Calculated properties

- SrTiBr6 [R-3m]: rev-vdW-DF2 hole mass (harmonic mean over directions) 2.350 m_e, elastic constant C11 8.30 GPa, elastic constant C12 4.27 GPa, elastic constant C13 12.23 GPa, elastic constant C33 53.92 GPa
- InGa3P2Sb2 [C2]: LDA hole mass (harmonic mean over directions) 0.087 m_e
- Li4CuNI2 [Immm]: AK13 (remark: doubtful) hole mass (harmonic mean over directions) 1.504 m_e
- ScInN2 [P4/nmm]: LMBJ hole mass (harmonic mean over directions) 0.580 m_e
- RbZnAs [P63/mmc]: r2SCAN+D3(BJ) hole mass (harmonic mean over directions) 0.138 m_e
- Ba4SbTe2Cl [I4/mmm]: r2SCAN hole mass (harmonic mean over directions) 0.411 m_e
- Cu4Hg2SiGeS8 [Pm]: r2SCAN hole mass (harmonic mean over directions) 0.449 m_e
- InGaB2N4 [R3m]: LDA hole mass (harmonic mean over directions) 0.556 m_e
- CsGaSbH [P3m1]: r2SCAN (remark: doubtful) hole mass (harmonic mean over directions) 0.127 m_e
- AgCuGa2O4 [P-6m2]: PBEsol (remark: doubtful) hole mass (harmonic mean over directions) 4.792 m_e
- Ga2AlAs3 [P31m]: PBEsol hole mass (harmonic mean over directions) 0.141 m_e, shear modulus (Hill average) 40.89 GPa, Young's modulus (Hill average) 102.8 GPa, elastic constant C11 130.4 GPa, elastic constant C12 46.66 GPa
- BaAgAuTe2 [Cmme]: PBEsol (remark: doubtful: the gap is so narrow that the bands may be inverted) hole mass (harmonic mean over directions) 0.251 m_e